Q: What does HSE06 hybrid DFT give for the (100) BaVNiP₂ surface (I-4m2) (7.7 Å thick film) (remark: doubtful)?
A: The calculated band gap is 0.43 eV.

Task: estimate the r2SCAN meta-GGA result for the (100) ordered Mn₂Ga₀.₅Al₂.₅ surface (C2/m) (11.8 Å thick film).
Answer: calculated band gap 0.00 eV

Task: estimate the HSE06 hybrid DFT result for the (10-11) IrPt₂Sn₄ surface (R-3m) (10.9 Å thick film).
Answer: calculated band gap 0.00 eV

Task: estimate the HSE06 hybrid DFT result for CaLa₂Ru (C2/m).
Answer: calculated band gap 0.00 eV

Q: What does HSE06 hybrid DFT give for a sheet of CaPb2O2Cl2 (C2/m) (2 layers)?
A: The calculated band gap is 3.74 eV.

Task: estimate the r2SCAN meta-GGA result for Mg4CuGa (C2/c).
Answer: calculated band gap 0.00 eV

Task: estimate the N12-SX result for SrLaIn (P63/mmc).
Answer: calculated band gap 0.00 eV

Q: What does HSE12s give for the (11-20) Sc₄PtNi₃ surface (R-3m) (6.7 Å thick film)?
A: The calculated band gap is 0.00 eV.

Task: estimate the HSE06 hybrid DFT result for the (001) Pd₈Zn₂As surface (Immm) (19.7 Å thick film).
Answer: calculated band gap 0.00 eV

Task: estimate the HSE06 hybrid DFT result for the (11-20) surface of La2NiCuGe2 (P-6m2) (4.2 Å film).
Answer: calculated band gap 0.00 eV

Task: estimate the HISS result for the (11-20) surface of Zr2S (P-3m1) (10.6 Å film).
Answer: calculated band gap 0.00 eV

Task: estimate the r2SCAN meta-GGA result for LiZrRhSn (F-43m).
Answer: calculated band gap 1.48 eV